DFT results

Calculations on cubic barium thorium oxide with DFT-r2SCAN yield a net spin moment of 0.00 Bohr magnetons per atom.

Calculations on ZnN2H4Te (P21) with r²SCAN+rVV10 yield a net spin moment of 0.00 Bohr magnetons per atom.